Calculated properties

Q: What does HSE06 hybrid DFT give for Ruᵢ in wurtzite aluminium nitride (space group #186) (charge state +2)?
A: The d_Ru–N (3 nearest N) is 2.13 angstrom, the force constant k of the Ru–N stretch (3 nearest N atoms) is 11.3 eV/Å², the Ru–N distance (4th to 6th nearest N atoms) is 2.20 angstrom, the Ru–N stretching force constant for the 4th to 6th nearest N atoms is 7.3 eV/Å², the d_Ru–Al (3 nearest Al) is 2.22 angstrom and the force constant k of the Ru–Al stretch (3 nearest Al atoms) is 15.0 eV/Å².